When Na3MoO3F3 (R3) is calculated with r²SCAN, the root mean square atomic displacement (F, ∥ c, 298 K) is 0.114 Å and the u_rms of F perpendicular to c at 298 K is 0.115 Å. When CrTmO4 (I4122, No. 98) is calculated with r²SCAN+U, the root mean square atomic displacement (Tm, ∥ c, 298 K) is 0.062 Å, the u_rms of Tm perpendicular to c at 298 K is 0.069 Å, the root mean square atomic displacement (Cr, ∥ c, 298 K) is 0.056 Å, the u_rms of Cr perpendicular to c at 298 K is 0.068 Å, the root mean square atomic displacement (O, ∥ c, 298 K) is 0.082 Å and the u_rms of O perpendicular to c at 298 K is 0.098 Å. When NbTi3C4 (Cmmm, No. 65) is calculated with r²SCAN, the rms vibrational amplitude of C in the a direction at 298 K is 0.057 Å, the rms displacement of C along the b axis at 298 K is 0.057 Å and the root mean square atomic displacement (C, ∥ c, 298 K) is 0.057 Å. We ran r²SCAN on AgBS2 (P21, No. 4) and found that its rms vibrational amplitude of S in the a direction at 298 K is 0.159 Å, its rms displacement of S along the b axis at 298 K is 0.144 Å and its root mean square atomic displacement (S, ∥ c, 298 K) is 0.107 Å. We ran r²SCAN+rVV10 on AlGaZnTeSe3 (P1, No. 1) and found that its rms vibrational amplitude of Se in the a direction at 298 K is 0.102 Å, its rms displacement of Se along the b axis at 298 K is 0.102 Å and its root mean square atomic displacement (Se, ∥ c, 298 K) is 0.097 Å. When Ba2As6O11 (P1, No. 1) is calculated with r²SCAN, the rms vibrational amplitude of Ba in the a direction at 298 K is 0.110 Å, the rms displacement of Ba along the b axis at 298 K is 0.101 Å, the root mean square atomic displacement (Ba, ∥ c, 298 K) is 0.131 Å, the rms vibrational amplitude of As in the a direction at 298 K is 0.104 Å, the rms displacement of As along the b axis at 298 K is 0.113 Å and the root mean square atomic displacement (As, ∥ c, 298 K) is 0.117 Å. We ran r²SCAN on BaB2S3O13 (Pnma, No. 62) and found that its rms vibrational amplitude of Ba in the a direction at 298 K is 0.088 Å, its rms displacement of Ba along the b axis at 298 K is 0.098 Å, its root mean square atomic displacement (Ba, ∥ c, 298 K) is 0.089 Å, its rms vibrational amplitude of B in the a direction at 298 K is 0.090 Å, its rms displacement of B along the b axis at 298 K is 0.102 Å and its root mean square atomic displacement (B, ∥ c, 298 K) is 0.082 Å. We ran r²SCAN on MnRhTiS4 (Cm) and found that its rms vibrational amplitude of Mn in the a direction at 298 K is 0.097 Å, its rms displacement of Mn along the b axis at 298 K is 0.103 Å, its root mean square atomic displacement (Mn, ∥ c, 298 K) is 0.107 Å, its rms vibrational amplitude of Rh in the a direction at 298 K is 0.081 Å, its rms displacement of Rh along the b axis at 298 K is 0.075 Å and its root mean square atomic displacement (Rh, ∥ c, 298 K) is 0.083 Å. We ran r²SCAN+rVV10 on CdAg2SiTe2Se2 (C2, No. 5) and found that its rms vibrational amplitude of Si in the a direction at 298 K is 0.115 Å, its rms displacement of Si along the b axis at 298 K is 0.112 Å, its root mean square atomic displacement (Si, ∥ c, 298 K) is 0.114 Å, its rms vibrational amplitude of Te in the a direction at 298 K is 0.150 Å, its rms displacement of Te along the b axis at 298 K is 0.153 Å and its root mean square atomic displacement (Te, ∥ c, 298 K) is 0.157 Å. We ran r²SCAN on Ga3SiCN3 (Pm, No. 6) and found that its rms vibrational amplitude of Ga in the a direction at 298 K is 0.056 Å, its rms displacement of Ga along the b axis at 298 K is 0.056 Å, its root mean square atomic displacement (Ga, ∥ c, 298 K) is 0.055 Å, its rms vibrational amplitude of Si in the a direction at 298 K is 0.051 Å, its rms displacement of Si along the b axis at 298 K is 0.051 Å and its root mean square atomic displacement (Si, ∥ c, 298 K) is 0.051 Å. We ran r²SCAN on MgRh2RuO6 (R3) and found that its root mean square atomic displacement (O, ∥ c, 298 K) is 0.073 Å and its u_rms of O perpendicular to c at 298 K is 0.066 Å. We ran r²SCAN on AlBiO3 (Pmc21, No. 26) and found that its rms vibrational amplitude of Bi in the a direction at 298 K is 0.081 Å, its rms displacement of Bi along the b axis at 298 K is 0.087 Å, its root mean square atomic displacement (Bi, ∥ c, 298 K) is 0.065 Å, its rms vibrational amplitude of Al in the a direction at 298 K is 0.060 Å, its rms displacement of Al along the b axis at 298 K is 0.067 Å and its root mean square atomic displacement (Al, ∥ c, 298 K) is 0.069 Å. When Ag2BaSiSeS3 (P1, No. 1) is calculated with r²SCAN, the rms vibrational amplitude of Ag in the a direction at 298 K is 0.176 Å, the rms displacement of Ag along the b axis at 298 K is 0.178 Å, the root mean square atomic displacement (Ag, ∥ c, 298 K) is 0.190 Å, the rms vibrational amplitude of Ba in the a direction at 298 K is 0.119 Å, the rms displacement of Ba along the b axis at 298 K is 0.119 Å and the root mean square atomic displacement (Ba, ∥ c, 298 K) is 0.111 Å. When TiAsO4F (C2/c, No. 15) is calculated with r²SCAN, the rms vibrational amplitude of O in the a direction at 298 K is 0.101 Å, the rms displacement of O along the b axis at 298 K is 0.095 Å, the root mean square atomic displacement (O, ∥ c, 298 K) is 0.099 Å, the rms vibrational amplitude of F in the a direction at 298 K is 0.115 Å, the rms displacement of F along the b axis at 298 K is 0.109 Å and the root mean square atomic displacement (F, ∥ c, 298 K) is 0.115 Å.